Computed values

monoclinic iridium ditelluride (IrTe₂) (No. 12) (crystal structure from r²SCAN, cell edges b, c, a in order of increasing length) was studied in r²SCAN, where its resistivity-mean free path product ρλ in the constant-λ approximation (from the orientationally averaged conductivity) equals 57.3 ×10⁻¹⁶ Ω m².
NiAs-type IrSn (No. 194) was studied in r2SCAN (VASP) (remark: not checked against measurements), where its ρλ along the a axis at constant λ equals 10.0 ×10⁻¹⁶ Ω m², its resistivity–mean free path product for transport along c, constant-λ approximation equals 15.0 ×10⁻¹⁶ Ω m² and its orientation-averaged ρ₀λ figure of merit in the constant-mean-free-path approximation equals 11.2 ×10⁻¹⁶ Ω m².
1212-type CaCu₂O₇Sr₂Tl (after r2SCAN structural relaxation) was studied in HSE, where its ρλ along the a axis at constant λ equals 25.3 ×10⁻¹⁶ Ω m², its resistivity–mean free path product for transport along c, constant-λ approximation equals 3220 ×10⁻¹⁶ Ω m² and its resistivity-mean free path product ρλ in the constant-λ approximation (from the orientationally averaged conductivity) equals 37.8 ×10⁻¹⁶ Ω m².
Within TASK, hexagonal Au₅Sr (No. 191) (remark: not checked against measurements) is found to have a ρλ along the a axis at constant λ of 15.8 ×10⁻¹⁶ Ω m², a resistivity–mean free path product for transport along c, constant-λ approximation of 8.37 ×10⁻¹⁶ Ω m² and an orientation-averaged ρ₀λ figure of merit in the constant-mean-free-path approximation of 12.2 ×10⁻¹⁶ Ω m².